Simulation summary

formula  system  theory  remark  result
a free-standing (110) film of 12 cation layers cut from tetragonal (P42/nmc) HfO2  indexed on a 3.6 × 3.6 × 5.2 Å cell, bare  one-shot HSE06 on r2SCAN+rVV10 orbitals and geometries  this method missed its lab check; it may have no barrier to the lower form; only metastable; the k-mesh can miss a band edge  ionisation potential from the bulk valence band maximum averaged over the two faces 8.95 eV
free-standing (100) slab of antipolar orthorhombic (Pbca) ZrO2 with 6 cation layers  indexed with a = 10.1 Å, b = 5.3 Å, c = 5.1 Å, 2 × (O → 2 F) per 27 Å² surface cell on each side  r2SCAN+rVV10  not checked against measurements; the k-mesh can miss a band edge  ionisation energy I (mean of top and bottom faces) 7.84 eV; EA (average of both surfaces) 3.66 eV; calculated VBM–CBM gap (counting any surface states) 4.2 eV
a free-standing (010) film of 4 cation layers cut from polar orthorhombic (Pca21) Hf0.5Zr0.5O2  polar axis c, Hf and Zr in alternate planes, bare  HSE06 on r2SCAN+rVV10 geometries  not checked against measurements; the k-mesh can miss a band edge  ionisation energy I (mean of top and bottom faces) 8.12 eV; EA (average of both surfaces) 2.88 eV; calculated VBM–CBM gap (counting any surface states) 5.2 eV